At the BEEF-vdW level, a neutral Zn-on-Ag antisite (next to 12 Ag, 1 Ca and 1 Zn) in CaAg11Zn [P-1] (26-atom cell, from the pure elements) (remark: doubtful: it includes the strain energy of another functional's geometry) shows a formation energy of -0.03 eV. At the PBEsol level, Mg2MnNi3 [P6_3/mmc, No. 194] shows a bulk modulus of 125 GPa. At the HSE06 level, the (001) MoSiZr surface [Pnma, No. 62] (4.1 Å thin film) (remark: doubtful: it includes the strain energy of another functional's geometry) shows a surface energy of 2.73 J/m². At the HSE06+D3(BJ) level, Te-site P (6-fold site) in delta-Sb2Te (on 1 of 12 sublattice sites) (remark: doubtful: it includes the strain energy of another functional's geometry) shows a substitution energy of 0.72 eV. According to r2SCAN+D3(BJ), a neutral Bi antisite on the Se site in laitakarite (Bi4SSe2) (28-atom host supercell) has a density of states within about 0.4 eV of the Fermi level of 0.198 states/eV per atom. At the r2SCAN level, the (110) NbO4W surface [I4_1md, No. 109] (9.8 Å thin film) shows a density of states within about 0.2 eV of the Fermi level of 0.252 states/eV per atom. According to HSEsol, the (101) Hf2Ir3Mg surface [P4/mmm, No. 123] (9.0 Å thin film) has a density of states within about 0.2 eV of the Fermi level of 0.292 states/eV per atom. At the PBEsol level, a neutral vacant Co site in CoNbP [P31m, No. 157] (27-atom simulation cell, with respect to the elemental phases) shows a formation energy of 1.57 eV. At the PBEsol level, Zn-site Cd in ordered Hg0.75Zn0.25S [P-43m, No. 215] (on 1 of 4 sublattice sites) shows a substitution energy of 0.32 eV. At the r2SCAN level, ordered In0.5Al0.5P0.25Sb0.75 [Pm, No. 6] shows a lattice constant a of 7.559 Å, a lattice constant b of 4.367 Å and a lattice constant c of 7.620 Å. According to PBEsol, Sc substituting for Ti (site 1 of 2) in Ti [C2/m] (1 in 36) has a substitution energy of 0.34 eV. At the r2SCAN level, the (001) LaO3Ti surface [C2/m, No. 12] (5.8 Å thin film) shows an electron affinity of 2.43 eV. According to r2SCAN+D3(BJ), Ag substituting for Mg in MgCd2HgTe4 [Pm] (1 in 4) (remark: doubtful) has a substitution energy of 2.49 eV. According to optB88-vdW, a neutral Zr antisite on the Re site in ReSe4Zr [P-1, No. 2] (36-atom host supercell) has a density of states within about 0.4 eV of the Fermi level of 0.400 states/eV per atom. At the r2SCAN-L level, a neutral vacant Se site (site 2 of 2) in PPt3Se4Y8 [R-3m, No. 166] (32-atom simulation cell, with respect to the elemental phases) (remark: doubtful: it includes the strain energy of another functional's geometry) shows a formation energy of 4.50 eV. At the r2SCAN level, the (11-20) HgS2Sn surface [P-3m1, No. 164] (5.4 Å thin film) shows a mean distance to the nearest neighbour of 2.641 Å, a distance between the film's outermost nuclei of 4.005 Å and a shortest distance between two atoms of 2.342 Å. At the HSE06 level, the (100) NiO2Rb3 surface [P4_2/mnm, No. 136] (12.5 Å thin film) shows an ionization potential of 1.65 eV. According to PBE0, a neutral Sb antisite on the P site (site 6 of 6) in AlIn6P6Sb [R3m, No. 160] (42-atom host supercell) has a computed widest gap near the Fermi level of 0.659 eV and a computed gap between filled and empty levels of 0.659 eV. At the r2SCAN level, Ag3CuO8Sc4 [Imm2, No. 44] shows a mean electron effective mass of 0.69 electron masses. At the r2SCAN+SOC level, the (001) CoLaSr surface [Cmcm, No. 63] (5.9 Å thin film) (remark: doubtful: it includes the strain energy of another functional's geometry) shows a surface energy of 0.51 J/m². According to HSE06, KCNSe [P21/c] has a computed smallest direct gap of 4.678 eV. At the mTASK level, the (10-10) surface of TiCu2 [P6/mmm] (10.9 Å film) shows a density of states within about 0.2 eV of the Fermi level of 0.653 states/eV per atom. According to r2SCAN, the (001) Ru2Ta3W surface [Imma, No. 74] (6.7 Å thin film) has a work function of 4.75 eV. According to HSE06+D3(BJ), a 2D form of Se2V [P6_3/mmc, No. 194] (layer number N = 1) (remark: doubtful: the cells may be in different spin or electronic states, so their differences needn't come from the stated change) has a net magnetic moment of 0.34 μB per atom. According to r2SCAN, AsSc2 [P4/nmm, No. 129] has a volume of 19.9 Å³ per atom. At the HSE06+BSE level, the (110) zincblende ClLi surface (3.8 Å thin film) shows a binding energy of the lowest direct exciton of 2.926 eV and an energy of the lowest bright exciton of 4.421 eV. According to PBEsol, IrMgO6Sr [P312, No. 149] has a computed band gap of 0.00 eV. At the PBEsol+DMFT level, CoCs2FSe2 [P-3m1, No. 164] shows a largest lasting moment of a d shell in the paramagnet of 0.032 μB and a largest instantaneous moment of a d shell of 1.347 μB. According to HSE06, Co3Cu [P-6m2] (remark: doubtful: the cells may be in different spin or electronic states, so their differences needn't come from the stated change) has a density of states within about 0.4 eV of the Fermi level of 0.304 states/eV per atom, a spin polarisation near the Fermi level of -27.60 % and a largest spin moment on one atom of 2.125 μB. At the PET-OMat-S (machine-learned potential) level, Ca-site Ta in Bi2CaIn2 [P6_3/mmc, No. 194] (on 1 of 6 sublattice sites) shows a substitution energy of 4.36 eV. According to HSE06, Co2Sn4Zn [R-3m, No. 166] (remark: doubtful: it includes the strain energy of another functional's geometry) has a formation energy of 0.11 eV per atom. According to r2SCAN, the (010) O3Rb surface [P2_1/c, No. 14] (11.3 Å thin film) has an ionization potential of 4.23 eV.